{"compound": "amorphous indium gallium zinc oxide with an atomic ratio of In:Ga:Zn = 1:1:2", "system": "O atom (bonded to 2 In and 2 Zn at 2.02 to 2.29 Å), defect-free, quenched sample 3", "method": "r2SCAN meta-GGA", "remark": "such values missed their lab check; a learned potential made the glass", "nuclear quadrupole coupling constant C_Q of ¹⁷O [MHz]": 2.86, "η_Q": 0.27}
{"compound": "amorphous indium gallium zinc oxide with an atomic ratio of In:Ga:Zn = 3:2:1", "system": "O atom (bonded to 2 Ga and 1 Zn; 3.88 Å from the defect) at an O vacancy holding one H (charge -1; as H on metal; the missing O was bonded to 2 In and 2 Ga; nearest metals In at 2.0 Å, In at 2.3 Å, Ga at 2.3 Å, Ga at 2.3 Å and In at 2.9 Å)", "method": "LAK on r2SCAN geometries", "remark": "such values missed their lab check; a learned potential made the glass; it may ionize in a larger cell; metals trap two of the electrons, and in HSE06 such forms are almost never as stable as charge +1", "nuclear quadrupole coupling constant C_Q of ¹⁷O [MHz]": 3.57}
{"compound": "amorphous In-Ga-Zn oxide (In:Ga:Zn = 5:1:3)", "system": "O atom (bonded to 4 In; 3.57 Å from the defect) at interstitial H (charge +1; as a hydroxyl; nearest metals Zn at 2.3 Å, Zn at 2.6 Å, In at 2.6 Å, In at 2.6 Å and Ga at 2.8 Å)", "method": "LAK on r2SCAN geometries", "remark": "such values missed their lab check; a learned potential made the glass; the sign means little, as η is near 1", "nuclear quadrupole coupling constant C_Q of ¹⁷O [MHz]": 2.44}
{"compound": "amorphous InGaZnO4 of low density (5.24 g/cm³)", "system": "O atom (bonded to 2 Ga and 1 Zn; 2.88 Å from the defect) at interstitial H (charge +1; as a hydroxyl; nearest metals Ga at 2.5 Å, Ga at 2.6 Å, Zn at 2.6 Å, In at 2.7 Å and Ga at 2.9 Å)", "method": "LAK on r2SCAN geometries", "remark": "such values missed their lab check; a learned potential made the glass", "nuclear quadrupole coupling constant C_Q of ¹⁷O [MHz]": 5.49}
{"compound": "amorphous indium gallium zinc oxide with an atomic ratio of In:Ga:Zn = 1:3:6", "system": "O atom (bonded to 1 In, 1 Ga and 1 Zn; 3.56 Å from the defect) at interstitial H (charge +1; as a hydroxyl; nearest metals Zn at 2.5 Å, Zn at 2.5 Å, In at 2.7 Å, Ga at 2.9 Å and Zn at 3.0 Å)", "method": "r2SCAN meta-GGA", "remark": "such values missed their lab check; a learned potential made the glass; the structure isn't a minimum in HSE06", "nuclear quadrupole coupling constant C_Q of ¹⁷O [MHz]": 5.56, "η_Q": 0.67}
{"compound": "amorphous indium gallium zinc oxide with an atomic ratio of In:Ga:Zn = 5:1:6", "system": "O atom (bonded to 1 In and 3 Zn; 3.68 Å from the defect) at interstitial H (charge -1; as a hydroxyl; nearest metals In at 2.5 Å, In at 2.6 Å, Zn at 2.6 Å, Zn at 2.7 Å and In at 2.9 Å)", "method": "HSE06 on r2SCAN geometries", "remark": "such values missed their lab check; a learned potential made the glass; it may ionize in a larger cell; metals trap two of the electrons, and in HSE06 such forms are almost never as stable as charge +1; includes a lasting rearrangement of the glass; the sign means little, as η is near 1", "nuclear quadrupole coupling constant C_Q of ¹⁷O [MHz]": 3.29}
{"compound": "amorphous indium gallium zinc oxide with an atomic ratio of In:Ga:Zn = 1:3:2", "system": "O atom (bonded to 1 In and 2 Ga; to 1 In, 1 Ga and 1 Zn without the defect; 2.31 Å from the defect) at an O vacancy (charge +2; the missing O was bonded to 1 In and 2 Ga; nearest metals Ga at 2.2 Å, In at 2.6 Å, Ga at 3.0 Å, Zn at 3.4 Å and In at 3.5 Å)", "method": "HSE06 on r2SCAN geometries", "remark": "such values missed their lab check; a learned potential made the glass; includes a lasting rearrangement of the glass", "nuclear quadrupole coupling constant C_Q of ¹⁷O [MHz]": 5.73}
{"compound": "In-Zn-O in the amorphous phase (In:Zn at. ratio 1:5)", "system": "O atom (bonded to 1 In and 3 Zn; 2.33 Å from the defect) at interstitial H (charge -1; as H on metal; nearest metals Zn at 1.6 Å, Zn at 1.7 Å, Zn at 2.7 Å, Zn at 2.8 Å and In at 2.8 Å)", "method": "r2SCAN meta-GGA", "remark": "such values missed their lab check; a learned potential made the glass; usually not the lowest form at this charge", "nuclear quadrupole coupling constant C_Q of ¹⁷O [MHz]": -2.67, "η_Q": 0.59}
{"compound": "amorphous indium gallium zinc oxide with an atomic ratio of In:Ga:Zn = 2:2:1", "system": "O atom (bonded to 2 In and 1 Ga at 1.84 to 2.15 Å), defect-free, quenched sample 4", "method": "HSE06 on r2SCAN geometries", "remark": "such values missed their lab check; a learned potential made the glass", "nuclear quadrupole coupling constant C_Q of ¹⁷O [MHz]": 5.02}
{"compound": "amorphous In-Ga oxide (In:Ga = 1:1)", "system": "O atom (bonded to 3 Ga; 3.23 Å from the defect) at an O vacancy holding one H (charge -1; as H on metal; the missing O was bonded to 1 In and 2 Ga; nearest metals Ga at 1.9 Å, Ga at 2.0 Å, In at 2.2 Å, In at 3.1 Å and Ga at 3.2 Å)", "method": "LAK on r2SCAN geometries", "remark": "such values missed their lab check; a learned potential made the glass; it may ionize in a larger cell; metals trap two of the electrons, and in HSE06 such forms are almost never as stable as charge +1", "nuclear quadrupole coupling constant C_Q of ¹⁷O [MHz]": 5.24}
{"compound": "amorphous indium gallium zinc oxide with an atomic ratio of In:Ga:Zn = 2:1:1", "system": "O atom (bonded to 2 In, 1 Ga and 1 Zn; 2.84 Å from the defect) at an O vacancy (charge 0; the missing O was bonded to 2 In, 1 Ga and 1 Zn; nearest metals Ga at 1.7 Å, In at 2.0 Å, In at 2.2 Å, Zn at 2.2 Å and Zn at 3.1 Å)", "method": "LAK on r2SCAN geometries", "remark": "such values missed their lab check; a learned potential made the glass; it may ionize in a larger cell", "nuclear quadrupole coupling constant C_Q of ¹⁷O [MHz]": -2.72}
{"compound": "Ga-Zn-O in the amorphous phase (Ga:Zn at. ratio 1:5)", "system": "O atom (bonded to 1 Ga and 3 Zn at 1.85 to 2.05 Å), defect-free, quenched sample 2", "method": "LAK on r2SCAN geometries", "remark": "such values missed their lab check; a learned potential made the glass", "nuclear quadrupole coupling constant C_Q of ¹⁷O [MHz]": -2.20}
{"compound": "In-Zn-O in the amorphous phase (In:Zn at. ratio 1:1)", "system": "O atom (bonded to 3 In and 1 Zn at 2.19 to 2.26 Å), defect-free, quenched sample 2", "method": "LAK on r2SCAN geometries", "remark": "such values missed their lab check; a learned potential made the glass", "nuclear quadrupole coupling constant C_Q of ¹⁷O [MHz]": -2.47}
{"compound": "In-Zn-O in the amorphous phase (In:Zn at. ratio 1:3)", "system": "O atom (bonded to 2 In and 2 Zn at 1.99 to 2.26 Å), defect-free, quenched sample 3", "method": "HSE06 on r2SCAN geometries", "remark": "such values missed their lab check; a learned potential made the glass", "nuclear quadrupole coupling constant C_Q of ¹⁷O [MHz]": 3.31}
{"compound": "amorphous indium gallium zinc oxide with an atomic ratio of In:Ga:Zn = 3:1:2", "system": "O atom (bonded to 3 In at 2.02 to 2.23 Å), defect-free, quenched sample 6", "method": "r2SCAN meta-GGA", "remark": "such values missed their lab check; a learned potential made the glass", "nuclear quadrupole coupling constant C_Q of ¹⁷O [MHz]": 4.23, "η_Q": 0.35}
{"compound": "amorphous indium gallium zinc oxide with an atomic ratio of In:Ga:Zn = 10:1:1", "system": "O atom (bonded to 4 In; 3.72 Å from the defect) at an O vacancy holding one H (charge +1; as H on metal; the missing O was bonded to 4 In; nearest metals In at 2.2 Å, In at 2.2 Å, In at 2.5 Å, In at 3.1 Å and Zn at 3.4 Å)", "method": "LAK on r2SCAN geometries", "remark": "such values missed their lab check; a learned potential made the glass", "nuclear quadrupole coupling constant C_Q of ¹⁷O [MHz]": -1.14}
{"compound": "amorphous indium gallium zinc oxide with an atomic ratio of In:Ga:Zn = 1:2:1", "system": "O atom (bonded to 3 Ga; 3.51 Å from the defect) at interstitial H (charge -1; as a hydroxyl; nearest metals Ga at 2.4 Å, In at 2.5 Å, Ga at 3.0 Å, In at 3.3 Å and Ga at 3.3 Å)", "method": "r2SCAN meta-GGA", "remark": "such values missed their lab check; a learned potential made the glass; metals trap two of the electrons, and in HSE06 such forms are almost never as stable as charge +1; includes a lasting rearrangement of the glass", "nuclear quadrupole coupling constant C_Q of ¹⁷O [MHz]": 5.35, "η_Q": 0.83}
{"compound": "amorphous indium gallium zinc oxide with an atomic ratio of In:Ga:Zn = 2:1:2", "system": "O atom (bonded to 1 In and 3 Ga; 2.86 Å from the defect) at an O vacancy holding one H (charge +1; as H on metal; the missing O was bonded to 1 In, 1 Ga and 1 Zn; nearest metals Ga at 1.8 Å, Zn at 1.9 Å, In at 2.2 Å, In at 3.5 Å and Ga at 3.5 Å)", "method": "r2SCAN meta-GGA", "remark": "such values missed their lab check; a learned potential made the glass", "nuclear quadrupole coupling constant C_Q of ¹⁷O [MHz]": -1.56, "η_Q": 0.69}
{"compound": "amorphous In-Ga oxide (In:Ga = 3:1)", "system": "O atom (of a hydroxyl; neighbours In at 2.19 Å (which has 6 O), In at 2.29 Å (6 O), In at 2.33 Å (6 O); H at 0.992 Å; 0.99 Å from the defect) at interstitial H (charge +1; as a hydroxyl; nearest metals In at 2.7 Å, In at 2.8 Å, In at 2.8 Å, In at 3.0 Å and In at 3.0 Å)", "method": "r2SCAN meta-GGA", "remark": "such values missed their lab check; a learned potential made the glass; includes a lasting rearrangement of the glass", "nuclear quadrupole coupling constant C_Q of ¹⁷O [MHz]": -4.73, "η_Q": 0.10}
{"compound": "In-Ga-O in the amorphous phase (In:Ga at. ratio 1:5)", "system": "O atom (bonded to 1 In and 2 Ga; 2.70 Å from the defect) at an O vacancy holding one H (charge -1; as H on metal; the missing O was bonded to 3 Ga; nearest metals Ga at 1.9 Å, Ga at 2.0 Å, Ga at 2.6 Å, Ga at 3.2 Å and Ga at 3.4 Å)", "method": "HSE06 on r2SCAN geometries", "remark": "such values missed their lab check; a learned potential made the glass; metals trap two of the electrons, and in HSE06 such forms are almost never as stable as charge +1", "nuclear quadrupole coupling constant C_Q of ¹⁷O [MHz]": 5.11}
{"compound": "Ga-Zn-O in the amorphous phase (Ga:Zn at. ratio 1:2)", "system": "O atom (bonded to 4 Zn; 3.57 Å from the defect) at interstitial H (charge -1; as a hydroxyl; nearest metals Zn at 2.4 Å, Ga at 2.5 Å, Zn at 2.5 Å, Zn at 2.5 Å and Ga at 3.0 Å)", "method": "r2SCAN meta-GGA", "remark": "such values missed their lab check; a learned potential made the glass; metals trap two of the electrons, and in HSE06 such forms are almost never as stable as charge +1", "nuclear quadrupole coupling constant C_Q of ¹⁷O [MHz]": 4.82, "η_Q": 0.30}
{"compound": "amorphous indium gallium zinc oxide with an atomic ratio of In:Ga:Zn = 4:1:1", "system": "O atom (bonded to 3 In and 1 Zn; 3.83 Å from the defect) at an O vacancy (charge 0; the missing O was bonded to 3 In and 1 Zn; nearest metals Zn at 1.9 Å, In at 2.0 Å, In at 2.1 Å, In at 2.3 Å and In at 3.7 Å)", "method": "r2SCAN meta-GGA", "remark": "such values missed their lab check; a learned potential made the glass; it may ionize in a larger cell", "nuclear quadrupole coupling constant C_Q of ¹⁷O [MHz]": -2.83, "η_Q": 0.49}
{"compound": "amorphous In-Ga-Zn oxide (In:Ga:Zn = 4:2:3)", "system": "O atom (bonded to 1 In, 1 Ga and 1 Zn; 3.85 Å from the defect) at interstitial H (charge -1; as a hydroxyl; nearest metals Zn at 2.5 Å, In at 2.5 Å, In at 2.5 Å, In at 2.7 Å and Zn at 2.9 Å)", "method": "LAK on r2SCAN geometries", "remark": "such values missed their lab check; a learned potential made the glass; it may ionize in a larger cell; metals trap two of the electrons, and in HSE06 such forms are almost never as stable as charge +1", "nuclear quadrupole coupling constant C_Q of ¹⁷O [MHz]": 2.80}
{"compound": "amorphous In-Zn oxide (In:Zn = 5:1)", "system": "O atom (bonded to 3 In and 1 Zn; 2.78 Å from the defect) at an O vacancy (charge 0; the missing O was bonded to 3 In and 1 Zn; nearest metals In at 1.8 Å, Zn at 2.4 Å, In at 2.6 Å, In at 2.7 Å and In at 3.0 Å)", "method": "r2SCAN meta-GGA", "remark": "such values missed their lab check; a learned potential made the glass; it may ionize in a larger cell", "nuclear quadrupole coupling constant C_Q of ¹⁷O [MHz]": 3.98, "η_Q": 0.28}
{"compound": "Ga2O3 with an amorphous structure", "system": "O atom (bonded to 3 Ga; 3.47 Å from the defect) at an O vacancy (charge +2; the missing O was bonded to 3 Ga; nearest metals Ga at 2.2 Å, Ga at 2.4 Å, Ga at 2.7 Å, Ga at 3.4 Å and Ga at 3.5 Å)", "method": "r2SCAN meta-GGA", "remark": "such values missed their lab check; a learned potential made the glass", "nuclear quadrupole coupling constant C_Q of ¹⁷O [MHz]": 6.15, "η_Q": 0.13}
{"compound": "amorphous indium gallium zinc oxide with an atomic ratio of In:Ga:Zn = 1:1:4", "system": "O atom (bonded to 1 Ga and 2 Zn; 2.98 Å from the defect) at an O vacancy (charge +2; the missing O was bonded to 1 Ga and 3 Zn; nearest metals Zn at 1.8 Å, Zn at 2.3 Å, Zn at 2.3 Å, Ga at 2.3 Å and Ga at 3.2 Å)", "method": "r2SCAN meta-GGA", "remark": "such values missed their lab check; a learned potential made the glass; includes a lasting rearrangement of the glass", "nuclear quadrupole coupling constant C_Q of ¹⁷O [MHz]": 4.31, "η_Q": 0.40}
{"compound": "amorphous In-Ga oxide (In:Ga = 1:2)", "system": "O atom (bonded to 2 In and 2 Ga; 2.61 Å from the defect) at an O vacancy (charge 0; the missing O was bonded to 1 In and 3 Ga; nearest metals In at 1.8 Å, Ga at 1.9 Å, Ga at 2.3 Å, Ga at 2.3 Å and Ga at 3.2 Å)", "method": "r2SCAN meta-GGA", "remark": "such values missed their lab check; a learned potential made the glass", "nuclear quadrupole coupling constant C_Q of ¹⁷O [MHz]": 2.35, "η_Q": 0.38}
{"compound": "In-Zn-O in the amorphous phase (In:Zn at. ratio 1:2)", "system": "O atom (bonded to 1 In and 3 Zn; 3.55 Å from the defect) at an O vacancy (charge 0; the missing O was bonded to 1 In and 3 Zn; nearest metals In at 1.9 Å, Zn at 2.0 Å, Zn at 2.5 Å, Zn at 2.6 Å and Zn at 3.3 Å)", "method": "r2SCAN meta-GGA", "remark": "such values missed their lab check; a learned potential made the glass; the structure isn't a minimum in HSE06; includes a lasting rearrangement of the glass", "nuclear quadrupole coupling constant C_Q of ¹⁷O [MHz]": -1.72, "η_Q": 0.87}